First-principles data

MACE-MPA-0 (machine-learned potential) run on RbKSn2O3 (R-3m) (remark: doubtful: the cell and its end members may not have kept one structure) finished: K2Sn2O3–Rb2Sn2O3 mixing energy (R-3m endmembers as reference) = 4.372 meV/atom